Computed values

We ran a mean-field microkinetic model on optB88-vdW//rev-vdW-DF2 (worse than guessing on published processes) on thermal ALD of Ir on Ir(111) from Ir(acac)3, then AlH3(N(CH3)3) (doses: 10 Pa for 2 s then 100 Pa for 10 s, with 5 s purges, acac: acetylacetonate) (remark: this model missed its lab check; the model has no sink for the precursor's carbon, so any that stays limits growth; the cycles deposit an excess of the co-reactant's metal, with solid AlN favoured; the co-reactant alone keeps depositing its own metal) and found that its net Ir deposition per ALD cycle at 200 °C is 0.00 atoms/nm² and its net Ir deposition per ALD cycle at 400 °C is 0.00 atoms/nm². When Ir(acac)(CO)₂/SiH₂I₂ thermal ALD of IrSi on Si-terminated IrSi(011) (b < a < c setting) (doses: 10 Pa for 2 s then 100 Pa for 10 s, with 5 s purges, acac: acetylacetonate) is calculated with a mean-field microkinetic model on rev-vdW-DF2 (worse than guessing on published processes) (remark: this model missed its lab check; growth from the precursor alone may be false; the precursor already loosens a ligand as it lands; the model has no sink for the precursor's carbon, so any that stays limits growth; some by-products' volatility is assumed; saturation is unsure, as dense layers rebuild the surface; no growth of IrSi, with solid SiO2 favoured; that may be false, as this functional puts deposition too far uphill), the net Ir deposition per ALD cycle at 100 °C is 0.00 atoms/nm², the net Si deposition per ALD cycle at 100 °C is 0.00 atoms/nm², the net Ir deposition per ALD cycle at 200 °C is 0.045 atoms/nm² and the net Si deposition per ALD cycle at 200 °C is 0.075 atoms/nm².